According to MACE-MPA-0 (machine-learned potential), the WPtPd (100) surface (space group Imm2, #44) (4.1 Å slab) has a surface energy per unit area of 2.72 J m-2.

At the PET-OMAD-S (machine-learned potential) level, the HgZnSeTe (11-20) surface (space group P3m1, #156) (6.4 Å slab) shows a surface energy per unit area of 0.14 J m-2.

According to DFT (PBE), the (001) surface of rock-salt ZrN (space group Fm-3m) (13.7 Å film) (remark: doubtful: it includes the strain energy of another functional's geometry) has a surface energy per unit area of 1.32 J m-2.

According to DFT (PBEsol), the silver bismuth sulfide (11-20) surface (space group R-3m, #166) (6.0 Å slab) has a surface energy per unit area of 0.66 J m-2.

At the DFT (PBE) level, the WMoSi4 (100) surface (space group C2/m, #12) (3.9 Å slab) (remark: doubtful: it includes the strain energy of another functional's geometry) shows a surface energy per unit area of 2.34 J m-2.

At the DFT-LDA level, the ZrTiN2 (110) surface (space group P4/mmm, #123) (4.4 Å slab) shows a surface energy per unit area of 1.69 J m-2.

At the PW91 level, the LaVN2F2 (110) surface (space group Imma, #74) (10.7 Å slab) shows a surface energy per unit area of 0.61 J m-2.

At the DFT (PBEsol) level, the digallium pentatelluride (100) surface (space group I4/m, #87) (3.9 Å slab) shows a surface energy per unit area of 0.39 J m-2.

At the DFT (PBEsol) level, the AuCu3Sn4 (10-10) surface (space group P-3m1, #164) (11.0 Å slab) (remark: doubtful: it includes the strain energy of another functional's geometry) shows a surface energy per unit area of 0.94 J m-2.

At the PBE+D3(BJ) level, the Al4P3As (11-20) surface (space group R3m, #160) (3.9 Å slab) (remark: doubtful: it includes the strain energy of another functional's geometry) shows a surface energy per unit area of 0.89 J m-2.

At the r2SCAN meta-GGA level, the (010) surface of AlBNAs (space group Cm) (5.3 Å film) (remark: doubtful: it includes the strain energy of another functional's geometry) shows a surface energy per unit area of 0.45 J m-2.

According to DFT (PBEsol), the Cd5SeTe4 (010) surface (space group R3m, #160) (4.5 Å slab) has a surface energy per unit area of 0.24 J m-2.